Task: estimate the r²SCAN+rVV10 result for a free-standing ZrO2 slab (parent phase: polar orthorhombic Pca21, orientation: (011), cation layers: 8) (Ps along c, 2 × (F⁻ adsorbed on the + face, F replacing O on the − face) per cell of area 38 Å²) (remark: not checked against measurements; it may have no barrier to the lower form; only metastable).
Answer: cation layer 1–2 spacing change vs. bulk (layer 1 at the positive polar face) -13.8 %, cation layer 2–3 spacing change vs. bulk (layer 1 at the positive polar face) 2.6 %, cation layer 3–4 spacing change vs. bulk (layer 1 at the positive polar face) -4.8 %, cation layer 4–5 spacing change vs. bulk (layer 1 at the positive polar face) -3.6 %, cation layer 5–6 spacing change vs. bulk (layer 1 at the positive polar face) -3.5 % and cation layer 6–7 spacing change vs. bulk (layer 1 at the positive polar face) 1.1 %